Calculated properties

Cu2NCl (C2, No. 5) | revPBE (remark: doubtful: it includes the strain energy of another functional's geometry) | energy of formation 0.34 eV per atom
W6C5 (C2/m) | DFT-PBEsol | energy of formation 0.05 eV per atom
Cd2ZnS3 (C2) | DFT (LDA) | energy of formation -0.76 eV per atom
gamma-GaSe (R3m) | rev-vdW-DF2 | energy of formation -0.57 eV per atom [observed: GaSe (phase not stated): formation enthalpy -35 kcal/mol (298 K, combustion calorimetry)]
Ta2NbCo3Ge2Si (Amm2, No. 38) | SevenNet-l3i5 (machine-learned potential) | energy of formation -0.48 eV per atom
IrRhAl2 (P4/mmm, No. 123) | DFT-PBEsol | energy of formation -1.02 eV per atom
rock-salt CaTe (Fm-3m, No. 225) | DFT-r2SCAN (remark: doubtful: it includes the strain energy of another functional's geometry) | energy of formation -1.91 eV per atom [observed: formation enthalpy -1.37 eV/atom]
AgCuS (Cmcm, No. 63) | DFT-PBEsol | energy of formation -0.11 eV per atom
In5GaAl4P4As6 (Pm, No. 6) | PET-OMAD-S (machine-learned potential) | energy of formation -0.30 eV per atom
Hf3ZrS5Se3 (Pm), sheet, 1 layer | DFT (LDA) (remark: doubtful: it includes the strain energy of another functional's geometry) | energy of formation -1.50 eV per atom
In4AlP5 (R3m, No. 160) | LAK (remark: doubtful: it includes the strain energy of another functional's geometry) | energy of formation -0.49 eV per atom
Al3InP2AsSb (Pm) | DFT-PBEsol | energy of formation -0.30 eV per atom